First-principles data

- Al2O3/In0.5Ga0.5As(110), As atom (bonded to 2 Ga at 2.45 to 2.49 Å and 2 In at 2.63 to 2.64 Å; 2.9 Å into the In0.5Ga0.5As from the interface) in a stack: HSE06 ΔSCF (remark: atoms' shifts narrowly missed their lab check; one small model of the interface; the alloy is an ordered stand-in) arsenic 3d binding energy minus its average over the interior of the In0.5Ga0.5As 0.10 eV
- zinc blende GaAs, S replacing As, charge +1, atom: As with 4 Ga at 2.44 to 2.47 Å, 4.0 Å from the defect: HSE06 ΔSCF on r²SCAN geometries (remark: such values missed their lab check; one k-point can split like atoms by about 0.3 eV) As 3d core-level binding energy shift from the defect-free crystal 0.28 eV